zinc-blende BeTe (+1% axial strain in the [001] direction) was studied in SCAN, where its E_strain equals 0.525 meV atom⁻¹ and its applied uniaxial stress (σ > 0 for tension) equals 0.822 GPa. BaIn2 (space group Imma) (+1.5% biaxial strain in (001), no Poisson relaxation) was studied in MACE-MPA-0 (machine-learned potential), where its E_strain equals 2.938 meV atom⁻¹ and its mean in-plane stress (negative in compression) equals 0.913 GPa. BeZnTe2 (space group R3m) (+3% biaxial strain in the (0001) plane) was studied in PET-OMAD-S (machine-learned potential), where its E_strain equals 15.08 meV atom⁻¹ and its mean in-plane stress (negative in compression) equals 3.048 GPa. ordered Ta0.5Nb0.5As0.5P0.5 (space group Pc) (under biaxial strain of +1% in the (010) plane) was studied in SevenNet-l3i5 (machine-learned potential), where its E_strain equals 3.918 meV atom⁻¹ and its mean in-plane stress (negative in compression) equals 3.619 GPa. AuTlBr4 (space group C2/m) (-2.25% biaxial strain in the (010) plane, other dimensions held) was studied in r2SCAN+rVV10, where its E_strain equals 4.371 meV atom⁻¹ and its mean in-plane stress (negative in compression) equals -1.014 GPa. C49 ZrSi2 (under biaxial strain of -2% in the (001) plane) was studied in PET-OMat-S (machine-learned potential), where its E_strain equals 8.410 meV atom⁻¹ and its mean in-plane stress (negative in compression) equals -4.168 GPa. SiGe (space group P3m1) (+3% biaxial strain in the (0001) plane) was studied in DFT-r2SCAN, where its E_strain equals 23.74 meV atom⁻¹ and its mean in-plane stress (negative in compression) equals 5.618 GPa. HfPtS4 (space group P-3m1) (under biaxial strain of -2% in the (0001) plane) was studied in DFT (LDA), where its E_strain equals 10.22 meV atom⁻¹ and its mean in-plane stress (negative in compression) equals -4.359 GPa.